First-principles data

aqueous cleavage of the Si-N bond of Si(NH2)3-NHSiH3 (a cluster model of silicon nitride) by water (helped by NH4⁺), 3 added explicit waters, c(etchant) = 1 mol/L, along the associative path by ωB97M-V/C-PCM//B3LYP-D4 (remark: this method missed its lab check; the change with temperature is unreliable; probably overstates the barrier, as another protonated group would leave first; ωB97M-V's Si-N barriers are far below those from measured etch rates) → lg(k/s⁻¹) per bond from Eyring theory at 80 °C and c(etchant) = 1 mol/L 4.2